non-crystalline InGaZnO4, O atom (bonded to 1 In and 3 Zn; 2.59 Å from the defect) at an O vacancy (charge 0; the missing O was bonded to 2 In, 1 Ga and 1 Zn; nearest metals In at 2.1 Å, Zn at 2.2 Å, In at 2.3 Å, Ga at 2.4 Å and Zn at 3.3 Å) by LAK on r²SCAN geometries (remark: such values missed their lab check; a learned potential made the glass) => C_Q (e²qQ/h) of ¹⁷O -1.88 MHz
amorphous In-Ga-Zn oxide (In:Ga:Zn = 3:2:1), O atom (bonded to 2 Ga and 1 Zn; 3.10 Å from the defect) at an O vacancy (charge +2; the missing O was bonded to 3 In and 1 Ga; nearest metals Ga at 2.1 Å, In at 2.3 Å, In at 2.4 Å, In at 2.8 Å and Zn at 2.9 Å) by LAK on r²SCAN geometries (remark: such values missed their lab check; a learned potential made the glass; includes a lasting rearrangement of the glass) => C_Q (e²qQ/h) of ¹⁷O -3.48 MHz
a-In–Ga–Zn–O with cation ratio In:Ga:Zn = 2:1:1, O atom (bonded to 2 In and 1 Ga; 2.99 Å from the defect) at an O vacancy holding two H (charge 0; as two H on metals; the missing O was bonded to 2 Ga and 1 Zn; nearest metals Ga at 1.9 Å, Zn at 1.9 Å, Ga at 2.2 Å, Ga at 2.8 Å and In at 3.6 Å) by LAK on r²SCAN geometries (remark: such values missed their lab check; a learned potential made the glass; includes a lasting rearrangement of the glass) => C_Q (e²qQ/h) of ¹⁷O 4.54 MHz
a-In–Ga–Zn–O with cation ratio In:Ga:Zn = 3:1:2, O atom (bonded to 3 In and 1 Zn at 2.10 to 2.35 Å), defect-free, melt-quenched sample 2 by LAK on r²SCAN geometries (remark: such values missed their lab check; a learned potential made the glass; the sign means little, as η is near 1) => C_Q (e²qQ/h) of ¹⁷O -1.25 MHz
a-In–Ga–Zn–O with cation ratio In:Ga:Zn = 2:3:1, O atom (bonded to 1 In and 2 Ga; 2.79 Å from the defect) at an O vacancy holding one H (charge +1; as H on metal; the missing O was bonded to 2 In and 1 Ga; nearest metals Ga at 1.7 Å, In at 2.1 Å, In at 3.3 Å, In at 3.5 Å and Ga at 3.6 Å) by r2SCAN (remark: such values missed their lab check; a learned potential made the glass) => C_Q (e²qQ/h) of ¹⁷O 5.40 MHz, η (EFG) 0.72
amorphous Ga2O3, O atom (bonded to 4 Ga; 3.17 Å from the defect) at an O vacancy holding one H (charge -1; as H on metal; the missing O was bonded to 3 Ga; nearest metals Ga at 1.7 Å, Ga at 1.9 Å, Ga at 2.3 Å, Ga at 3.4 Å and Ga at 3.6 Å) by r2SCAN (remark: such values missed their lab check; a learned potential made the glass; metals trap two of the electrons, and in HSE06 such forms are almost never as stable as charge +1) => C_Q (e²qQ/h) of ¹⁷O 1.78 MHz, η (EFG) 0.53
a-In–Ga–Zn–O with cation ratio In:Ga:Zn = 1:1:4, O atom (bonded to 1 In, 1 Ga and 2 Zn at 1.89 to 2.17 Å), defect-free, melt-quenched sample 3 by r²SCAN with semicore states (remark: such values missed their lab check; a learned potential made the glass) => C_Q (e²qQ/h) of ¹⁷O -2.89 MHz
amorphous In-Ga-Zn oxide (In:Ga:Zn = 2:2:1), O atom (bonded to 2 In and 1 Ga; 3.37 Å from the defect) at interstitial H (charge +1; as a hydroxyl; nearest metals In at 2.4 Å, In at 2.6 Å, Ga at 2.7 Å, In at 3.1 Å and In at 3.3 Å) by HSE06 on r²SCAN geometries (remark: such values missed their lab check; a learned potential made the glass; includes a lasting rearrangement of the glass) => C_Q (e²qQ/h) of ¹⁷O 5.43 MHz
indium gallium oxide (amorphous, 1 In per 1 Ga), O atom (bonded to 3 In and 1 Ga at 2.12 to 2.22 Å), defect-free, melt-quenched sample 3 by r2SCAN (remark: such values missed their lab check; a learned potential made the glass) => C_Q (e²qQ/h) of ¹⁷O 3.19 MHz, η (EFG) 0.55
a-In–Ga–Zn–O with cation ratio In:Ga:Zn = 4:2:3, O atom (bonded to 2 In and 1 Ga; 2.77 Å from the defect) at interstitial H (charge -1; as H on metal; nearest metals Ga at 1.8 Å, In at 1.8 Å, Zn at 2.5 Å, In at 2.8 Å and Ga at 2.8 Å) by r2SCAN (remark: such values missed their lab check; a learned potential made the glass; usually not the lowest form at this charge) => C_Q (e²qQ/h) of ¹⁷O 6.35 MHz, η (EFG) 0.41
amorphous In-Ga oxide (In:Ga = 3:1), O atom (bonded to 4 In; 3.80 Å from the defect) at interstitial H (charge +1; as a hydroxyl; nearest metals In at 2.7 Å, In at 2.8 Å, In at 2.8 Å, In at 3.0 Å and In at 3.0 Å) by r2SCAN (remark: such values missed their lab check; a learned potential made the glass; includes a lasting rearrangement of the glass) => C_Q (e²qQ/h) of ¹⁷O -2.84 MHz, η (EFG) 0.66
a-In–Ga–Zn–O with cation ratio In:Ga:Zn = 2:1:2, O atom (bonded to 1 In and 2 Zn; to 1 In, 1 Ga and 2 Zn without the defect; 3.40 Å from the defect) at interstitial H (charge +1; as a hydroxyl; nearest metals Ga at 2.4 Å, In at 2.4 Å, In at 2.7 Å, Zn at 2.8 Å and Zn at 3.0 Å) by LAK on r²SCAN geometries (remark: such values missed their lab check; a learned potential made the glass) => C_Q (e²qQ/h) of ¹⁷O 3.77 MHz